Relaxed structures from a DFT study of adsorbed atomic P on the (0001) surface of Ru (P63/mmc); unreconstructed, on the vicinal (01-19) surface with terraces 10.5 Å wide on average, between A and B steps in turn, one P per 8.1 Å of step

They can include metastable forms, forms that only their symmetry keeps from distorting, and reference structures, such as a clean host or a free molecule. Many lattices were held, and may come from another functional.

A slab (1 P and 138 Ru atoms), relaxed in PBEsol with the first 69 atoms held:
139
Lattice="8.0601 0 0 4.0301 21.3647 0 0 0 24.2" pbc="T T F"
Ru 2.687 12.112 5.488
Ru 5.373 12.112 5.488
Ru 8.06 12.112 5.488
Ru 1.343 1.81 5.565
Ru 4.03 1.81 5.565
Ru 6.717 1.81 5.565
Ru 4.03 14.392 5.949
Ru 6.717 14.392 5.949
Ru 9.403 14.392 5.949
Ru 2.687 4.09 6.026
Ru 5.373 4.09 6.026
Ru 8.06 4.09 6.026
Ru 5.373 16.673 6.41
Ru 8.06 16.673 6.41
Ru 10.747 16.673 6.41
Ru 1.343 6.371 6.487
Ru 4.03 6.371 6.487
Ru 6.717 6.371 6.487
Ru 2.687 8.651 6.949
Ru 5.373 8.651 6.949
Ru 8.06 8.651 6.949
Ru 4.03 18.954 6.872
Ru 6.717 18.954 6.872
Ru 9.403 18.954 6.872
Ru 5.373 21.234 7.333
Ru 8.06 21.234 7.333
Ru 10.747 21.234 7.333
Ru 4.03 10.932 7.41
Ru 6.717 10.932 7.41
Ru 9.403 10.932 7.41
Ru 2.687 2.15 7.794
Ru 5.373 2.15 7.794
Ru 8.06 2.15 7.794
Ru 2.687 13.213 7.871
Ru 5.373 13.213 7.871
Ru 8.06 13.213 7.871
Ru 1.343 4.431 8.255
Ru 4.03 4.431 8.255
Ru 6.717 4.431 8.255
Ru 4.03 15.493 8.332
Ru 6.717 15.493 8.332
Ru 9.403 15.493 8.332
Ru 2.687 6.711 8.717
Ru 5.373 6.711 8.717
Ru 8.06 6.711 8.717
Ru 5.373 17.774 8.793
Ru 8.06 17.774 8.793
Ru 10.747 17.774 8.793
Ru 4.03 8.992 9.178
Ru 6.717 8.992 9.178
Ru 9.403 8.992 9.178
Ru 4.03 20.054 9.255
Ru 6.717 20.054 9.255
Ru 9.403 20.054 9.255
Ru 2.687 11.272 9.639
Ru 5.373 11.272 9.639
Ru 8.06 11.272 9.639
Ru 1.343 0.97 9.716
Ru 4.03 0.97 9.716
Ru 6.717 0.97 9.716
Ru 4.03 13.553 10.1
Ru 6.717 13.553 10.1
Ru 9.403 13.553 10.1
Ru 2.687 3.251 10.177
Ru 5.373 3.251 10.177
Ru 8.06 3.251 10.177
Ru 5.373 15.834 10.562
Ru 8.06 15.834 10.562
Ru 10.747 15.834 10.562
Ru 1.344 5.532 10.639
Ru 4.029 5.532 10.639
Ru 6.717 5.528 10.636
Ru 4.03 18.119 11.011
Ru 6.717 18.119 11.009
Ru 9.403 18.119 11.011
Ru 2.687 7.818 11.09
Ru 5.371 7.814 11.092
Ru 8.062 7.814 11.092
Ru 4.055 10.101 11.536
Ru 9.379 10.101 11.536
Ru 5.375 20.414 11.495
Ru 8.059 20.414 11.495
Ru 10.747 20.413 11.495
Ru 6.717 10.112 11.556
Ru 2.687 1.311 11.965
Ru 5.373 1.312 11.966
Ru 8.061 1.312 11.966
Ru 2.687 12.398 12.035
Ru 5.368 12.377 12.056
Ru 8.066 12.377 12.056
Ru 1.345 3.587 12.428
Ru 4.029 3.587 12.428
Ru 6.717 3.588 12.428
Ru 4.025 14.645 12.522
Ru 9.408 14.645 12.522
Ru 6.717 14.653 12.512
Ru 2.687 5.873 12.89
Ru 5.374 5.857 12.879
Ru 8.059 5.857 12.879
Ru 5.376 16.927 12.946
Ru 8.057 16.927 12.946
Ru 10.747 16.925 12.95
Ru 4.038 8.149 13.329
Ru 6.717 8.129 13.322
Ru 9.396 8.149 13.329
Ru 4.029 19.211 13.396
Ru 6.717 19.209 13.397
Ru 9.404 19.211 13.396
Ru 2.687 10.381 13.687
Ru 5.397 10.452 13.794
Ru 8.037 10.452 13.794
Ru 1.344 0.162 13.881
Ru 4.03 0.162 13.881
Ru 6.717 0.16 13.883
Ru 6.717 12.754 14.216
Ru 2.687 2.429 14.272
Ru 5.373 2.426 14.272
Ru 8.06 2.426 14.272
Ru 4.076 12.73 14.289
Ru 9.358 12.73 14.289
Ru 1.345 4.694 14.729
Ru 4.029 4.694 14.729
Ru 6.717 4.69 14.731
Ru 5.368 14.986 14.652
Ru 8.065 14.986 14.652
Ru 10.747 15.035 14.664
Ru 4.03 17.307 15.1
Ru 6.717 17.32 15.101
Ru 9.403 17.307 15.1
Ru 2.687 7.039 15.18
Ru 5.374 7.003 15.169
Ru 8.059 7.003 15.169
Ru 5.373 19.47 15.498
Ru 8.061 19.47 15.498
Ru 10.747 19.466 15.499
Ru 4.033 9.214 15.609
Ru 6.717 9.162 15.577
Ru 9.4 9.214 15.609
P 2.687 11.354 15.761

A slab (1 P and 138 Ru atoms), relaxed in PBEsol with the first 69 atoms held:
139
Lattice="8.0601 0 0 4.0301 21.3647 0 0 0 24.2" pbc="T T F"
Ru 2.687 12.112 5.488
Ru 5.373 12.112 5.488
Ru 8.06 12.112 5.488
Ru 1.343 1.81 5.565
Ru 4.03 1.81 5.565
Ru 6.717 1.81 5.565
Ru 4.03 14.392 5.949
Ru 6.717 14.392 5.949
Ru 9.403 14.392 5.949
Ru 2.687 4.09 6.026
Ru 5.373 4.09 6.026
Ru 8.06 4.09 6.026
Ru 5.373 16.673 6.41
Ru 8.06 16.673 6.41
Ru 10.747 16.673 6.41
Ru 1.343 6.371 6.487
Ru 4.03 6.371 6.487
Ru 6.717 6.371 6.487
Ru 2.687 8.651 6.949
Ru 5.373 8.651 6.949
Ru 8.06 8.651 6.949
Ru 4.03 18.954 6.872
Ru 6.717 18.954 6.872
Ru 9.403 18.954 6.872
Ru 5.373 21.234 7.333
Ru 8.06 21.234 7.333
Ru 10.747 21.234 7.333
Ru 4.03 10.932 7.41
Ru 6.717 10.932 7.41
Ru 9.403 10.932 7.41
Ru 2.687 2.15 7.794
Ru 5.373 2.15 7.794
Ru 8.06 2.15 7.794
Ru 2.687 13.213 7.871
Ru 5.373 13.213 7.871
Ru 8.06 13.213 7.871
Ru 1.343 4.431 8.255
Ru 4.03 4.431 8.255
Ru 6.717 4.431 8.255
Ru 4.03 15.493 8.332
Ru 6.717 15.493 8.332
Ru 9.403 15.493 8.332
Ru 2.687 6.711 8.717
Ru 5.373 6.711 8.717
Ru 8.06 6.711 8.717
Ru 5.373 17.774 8.793
Ru 8.06 17.774 8.793
Ru 10.747 17.774 8.793
Ru 4.03 8.992 9.178
Ru 6.717 8.992 9.178
Ru 9.403 8.992 9.178
Ru 4.03 20.054 9.255
Ru 6.717 20.054 9.255
Ru 9.403 20.054 9.255
Ru 2.687 11.272 9.639
Ru 5.373 11.272 9.639
Ru 8.06 11.272 9.639
Ru 1.343 0.97 9.716
Ru 4.03 0.97 9.716
Ru 6.717 0.97 9.716
Ru 4.03 13.553 10.1
Ru 6.717 13.553 10.1
Ru 9.403 13.553 10.1
Ru 2.687 3.251 10.177
Ru 5.373 3.251 10.177
Ru 8.06 3.251 10.177
Ru 5.373 15.834 10.562
Ru 8.06 15.834 10.562
Ru 10.747 15.834 10.562
Ru 1.347 5.533 10.637
Ru 4.026 5.533 10.637
Ru 6.717 5.53 10.642
Ru 4.03 18.117 11.009
Ru 6.717 18.119 11.009
Ru 9.404 18.117 11.009
Ru 2.687 7.819 11.097
Ru 5.374 7.824 11.082
Ru 8.059 7.824 11.082
Ru 5.375 20.41 11.494
Ru 8.059 20.41 11.494
Ru 10.747 20.41 11.491
Ru 4.028 10.111 11.556
Ru 6.717 10.115 11.552
Ru 9.405 10.111 11.556
Ru 2.687 1.3 11.97
Ru 5.377 1.304 11.969
Ru 8.057 1.304 11.969
Ru 2.687 12.38 12.037
Ru 5.372 12.379 12.033
Ru 8.062 12.379 12.033
Ru 1.347 3.583 12.43
Ru 4.027 3.583 12.43
Ru 6.717 3.59 12.421
Ru 4.031 14.649 12.513
Ru 9.403 14.649 12.513
Ru 6.717 14.651 12.512
Ru 2.687 5.871 12.858
Ru 5.367 5.867 12.879
Ru 8.066 5.867 12.879
Ru 5.373 16.922 12.941
Ru 8.06 16.922 12.941
Ru 10.747 16.92 12.944
Ru 4.032 8.139 13.327
Ru 6.717 8.15 13.326
Ru 9.401 8.139 13.327
Ru 4.028 19.202 13.394
Ru 6.717 19.205 13.395
Ru 9.405 19.202 13.394
Ru 2.687 10.468 13.817
Ru 5.378 10.467 13.812
Ru 8.056 10.467 13.812
Ru 6.717 0.125 13.87
Ru 1.337 0.156 13.886
Ru 4.036 0.156 13.886
Ru 4.029 12.736 14.205
Ru 6.717 12.731 14.202
Ru 9.404 12.736 14.205
Ru 2.687 2.374 14.258
Ru 5.371 2.419 14.273
Ru 8.062 2.419 14.273
Ru 5.375 14.991 14.648
Ru 8.058 14.991 14.648
Ru 6.717 4.695 14.732
Ru 10.747 14.987 14.651
Ru 1.247 4.629 14.763
Ru 4.126 4.629 14.763
Ru 4.033 17.296 15.097
Ru 6.717 17.302 15.096
Ru 9.401 17.296 15.097
Ru 5.401 7.032 15.162
Ru 8.033 7.032 15.162
Ru 2.687 7.117 15.242
Ru 10.747 19.448 15.501
Ru 5.373 19.457 15.495
Ru 8.061 19.457 15.495
Ru 4.043 9.201 15.588
Ru 6.717 9.195 15.582
Ru 9.391 9.201 15.588
P 2.687 5.165 16.455
